Computed values

Crystal	Symmetry	Method	Result
Ti₂InC(10-10) slab	P6₃/mmc	r²SCAN	workfunction 4.06 eV
Sc₂ZnS	R-3m	r²SCAN	ΔEf -1.18 eV/atom